Simulation summary

Calculations on a (001)-oriented HfTaN surface [P4/nmm, tetragonal] with RPBE yield a RPBE molecular adsorption energy of CO of -0.72 eV.